First-principles data

| Crystal | Space group | Theory | Average volume per atom [A^3/atom] |
|---|---|---|---|
| Pd2IrMg6 | P-3m1 | DFT (r2SCAN) | 17.1 |
| ordered Cd0.2Zn0.8Se | R3m | DFT-PBEsol | 23.4 |